{"compound": "ordered Hf₀.₅Zr₀.₅O₂", "space_group": "Pc, No. 7", "system": "(F_O–F_O) defect complex, polar orthorhombic phase, Hf and Zr in alternate (001) planes, charge +1, spin 1/2, on the O site with 1 Hf and 2 Zr at a mean 2.11 Å and the O site with 2 Hf and 1 Zr at a mean 2.11 Å, about C1 symmetry, nucleus: Zr with 5 O at 2.13 to 2.22 Å and 2 F at 2.18 to 2.33 Å, with the most spin", "method": "HSE", "remark": "hardly checked against measurements for such a metal; this charge is never the stable one; much of the isotropic part may be the PAW potential's error; the isotropic part is numerically unsure by about 3 MHz; the orbital term is left out, and may be large; the isotropic part lacks core polarization", "isotropic hyperfine parameter a for zirconium-91 [MHz]": 94.9}
{"compound": "α-cristobalite SiO2(101) with 4.9 single silanols per nm²", "system": "etch step (*CH2)Si(CH3)3 + H2O(g) → *CH3 + Si(CH3)3(OH)(g) (H2O breaking the last Si-C back bond), 1.63 nm² cell", "method": "r²SCAN+rVV10", "remark": "this method missed its lab check on barriers", "activation energy from the adsorbed state [eV]": 2.06, "ETS (relative to separated reactants) [eV]": 1.38, "reverse barrier height measured from the adsorbed product state [eV]": 2.85}
{"compound": "gaseous P(NEt2)2(OH)⁺", "system": "doublet, cation of: bis(diethylamino)(hydroxy)phosphine", "method": "ωB97X-D3(BJ)", "minimum P–N distance between central atom and ligand [Å]": 1.614, "max. central atom-ligand distance d(P-N) [Å]": 1.637, "P–O separation [Å]": 1.601, "N–P–N angle [°]": 111, "θ_min(N–P–O) [°]": 101, "widest angle at phosphorus between P–N and P–O bonds [°]": 113}
{"compound": "polar o-Hf₀.₅Zr₀.₅O₂ co-doped on the cation sublattice with Ba (3.12%) and W (3.12%)", "system": "stress-free, one quasi-random Hf15Zr15BaWO64 cell, uniform polarization reversal with the polar and spacer layers swapping roles", "method": "GGA-PBEsol", "remark": "not checked against measurements", "barrier height for polarization switching [meV per formula unit]": 46.9, "energy difference between the reversed and initial states at fixed dopant positions [meV per formula unit]": 0.3, "half the switched polarization along c [μC/cm²]": 52.7}
{"compound": "amorphous In-Ga oxide (In:Ga = 3:1)", "system": "O atom (bonded to 2 In and 2 Ga at 1.93 to 2.24 Å), defect-free, quenched sample 7", "method": "r²SCAN with semicore states", "remark": "such values missed their lab check; a learned potential made the glass", "¹⁷O quadrupole coupling C_Q (eQV_zz/h) [MHz]": 1.96}
{"compound": "F⁻ attack on a Si(OH)F₂-OSiH₃ cluster representing SiO₂ with Si–O bond rupture in aqueous medium", "system": "4 further explicit waters, etchant at 1 mol/L, associative path", "method": "ωB97M-V/SMD//B3LYP-D4", "remark": "this method missed its lab check", "ΔE_elec of the reactant complex vs. separated reactants [kJ/mol]": -50.3, "first-intermediate (adduct) electronic energy relative to the free reactants [kJ/mol]": -93.8, "TS2 electronic energy referenced to the free reactants (Si-O bond-forming step) [kJ/mol]": -61.9, "Eel(INT2, adduct) − Eel(separated reactants) [kJ/mol]": -73.8, "E_rel of TS3 (2 H transfers, electronic energy, zero at isolated reactants) [kJ/mol]": -29.2, "electronic energy change from the isolated reactants to intermediate 3 (adduct) [kJ/mol]": -35.7}
{"compound": "gas-phase dissociative ionization e⁻ + BMe2(SMe) → BMe2 + SMe⁺ (rearranged) + 2 e⁻", "method": "B2GP-PLYP-D3(BJ)//ωB97X-D3(BJ)", "remark": "not checked against measurements", "thermodynamic threshold energy at 0 K [eV]": 12.39}
{"compound": "wurtzite AlN", "space_group": "P6₃mc, No. 186", "system": "(Be_Al–C_N) defect complex, charge 0, atom: C with 3 Al at 1.93 Å, part of the defect", "method": "r²SCAN", "C Bader charge q (ground state) [e]": -1.81}
{"compound": "β-Ga2O3", "space_group": "C2/m", "system": "Li on Ga's site next to Ti on Ga's site, charge +1, spin 1, on the Ga site with 4 O at a mean 1.84 Å and the Ga site with 6 O at a mean 2.00 Å, about C1 symmetry, nucleus: Ti with 6 O at 1.75 to 2.21 Å, part of the defect, 4.55 Å from the atom with the most spin", "method": "DD-PBE0 on HSE06 geometries", "spin-up minus spin-down electron count in the atom's Voronoi cell [electrons]": -0.001}
{"compound": "gaseous AlMe3(OMe2)", "system": "name: (dimethyl ether)trimethylaluminium", "method": "G0W0@ωB97X-D3(BJ)//ωB97X-D3(BJ)", "remark": "not checked against measurements", "EB of occupied level 2 (numbered from the HOMO, degenerate levels grouped) [eV]": 11.5, "EB of occupied level 3 (numbered from the HOMO, degenerate levels grouped) [eV]": 12.3, "EB of occupied level 4 (numbered from the HOMO, degenerate levels grouped) [eV]": 12.9, "EB of occupied level 5 (numbered from the HOMO, degenerate levels grouped) [eV]": 13.2, "EB of occupied level 6 (numbered from the HOMO, degenerate levels grouped) [eV]": 14.3, "EB of occupied level 7 (numbered from the HOMO, degenerate levels grouped) [eV]": 14.8}
{"compound": "bilayer of α-In2Se3-type In2Te3 (fourfold side down) on α-In2Se3-type In2Te3 (fourfold side up) in AcBbA CbBaC stacking", "system": "sites lettered from the bottom, anions in capitals", "method": "rev-vdW-DF2", "remark": "not checked against measurements", "layer-breathing mode (LBM) frequency for rigid layers [cm⁻¹]": 17.4}
{"compound": "amorphous 10:1:1 indium-gallium-zinc oxide", "system": "In atom (bonded to 5 O; to 6 O without the defect; 2.18 Å from the defect) at an O vacancy (charge 0; the missing O was bonded to 3 In and 1 Ga; nearest metals Ga at 1.5 Å, In at 2.2 Å, In at 2.2 Å, In at 2.8 Å and In at 3.6 Å)", "method": "LAK on r²SCAN geometries", "remark": "such values missed their lab check, which had only other elements; a learned potential made the glass; the structure isn't a minimum in HSE06; includes a lasting rearrangement of the glass", "C_Q (e²qQ/h) of ¹¹⁵In [MHz]": -200}